1. MoO2Cl2 adsorbed on the Mo(321) surface: detailed balance with unit sticking on optB88-vdW//rev-vdW-DF2 (remark: the same calculation in rev-vdW-DF2 missed its lab check on binding energies; some starts fell apart, so it may be short-lived) desorption rate constant at 200 °C, log10(k/s⁻¹) -45.9, desorption rate constant at 300 °C, log10(k/s⁻¹) -34.7, desorption rate constant at 400 °C, log10(k/s⁻¹) -26.9
2. SiHCl3 adsorbed on Si-terminated t-MoSi2(112): detailed balance with unit sticking on r2SCAN+rVV10//rev-vdW-DF2 (remark: the same calculation in rev-vdW-DF2 missed its lab check on binding energies) desorption rate constant at 200 °C, log10(k/s⁻¹) 12.2, desorption rate constant at 300 °C, log10(k/s⁻¹) 12.7, desorption rate constant at 400 °C, log10(k/s⁻¹) 13.1
3. C2H2 adsorbed on the Ru(0001) surface: detailed balance with unit sticking on r2SCAN+rVV10//rev-vdW-DF2 (remark: the same calculation in rev-vdW-DF2 missed its lab check on binding energies) desorption rate constant at 200 °C, log10(k/s⁻¹) -20.1, desorption rate constant at 300 °C, log10(k/s⁻¹) -13.6, desorption rate constant at 400 °C, log10(k/s⁻¹) -9.1